DFT results

compound & space group & system & functional & remark & result \\
\hline
ordered GaP$_{0.25}$Sb$_{0.75}$ & No. 25 & - & PET-MAD-S 1.6 (machine-learned potential) & - & ΔH$_f$ -0.27 eV/atom \\
Pb$_2$SnTiO$_6$ & No. 99 & - & B3LYP & - & calculated smallest valence-to-conduction band gap at the same k-point 3.623 eV \\
AlNbO4 & P-4m2 & - & DFT (PBE) & without LO-TO splitting & highest phonon wavenumber at q = 0 (without LO–TO splitting) 709 cm⁻¹ \\
ordered PbSe$_{0.125}$Te$_{0.875}$ & No. 12 & - & r2SCAN meta-GGA & doubtful & electron effective mass 0.16 m0 \\
ordered Sc$_{0.8}$In$_{0.2}$N & No. 12 & [010] axis strained uniaxially by -1% & DFT (PBEsol) & - & electron effective mass 0.39 m0 \\
Ru$_5$NiGe$_3$Si$_3$ & No. 44 & [010] axis strained uniaxially by +2.4% & rSCAN & - & calculated band-gap energy 0.00 eV \\
SnSi$_2$ & No. 191 & - & DFT (PBE) & - & mean atomic volume 20.5 A^3/atom \\
CoAuIn$_4$ & No. 166 & ε$_{biax}$ = -2.4% in the (10$\bar{1}$0) plane & DFT (PBE) & - & mean atomic volume 21.8 A^3/atom \\
Ga$_3$Al$_3$As$_2$Sb$_4$ & No. 8 & - & DFT (PBEsol) & - & ΔH$_f$ -0.16 eV/atom \\
Nb$_2$Pb$_4$C$_3$Ge$_3$ & No. 156 & - & SCAN & doubtful: it includes the strain energy of another functional's geometry & ΔH$_f$ 0.67 eV/atom \\
orthorhombic YMn4Ni & Cmcm & - & DFT (PBE) & - & calculated E$_g$ sampled on the k-grid (possibly larger than the full-zone gap, set to 0 when less than 0.1 eV) 0.00 eV \\
B2 NiTi & Pm-3m & - & DFT (PBEsol) & - & DOS near E$_F$ (about ±0.2 eV) 1.367 states/eV per atom; average Fermi velocity 3.460 10⁵ m/s \\